RbLiSnBr3Cl3 (P1)
functional: HSE
average distance between Br and its 2 nearest neighbours: 2.690 angstrom

Mg2LaAs2 (10-11) (P-3m1), thickness t = 10.0 Å
functional: r2SCAN+SOC
remark: doubtful: it includes the strain energy of another functional's geometry
surface energy per unit area: 1.1 J/m2